Calculated properties

DFT (PBEsol) gives SnSiGe2 (Pmm2) a Debye temperature derived from elastic moduli of 322.6 K.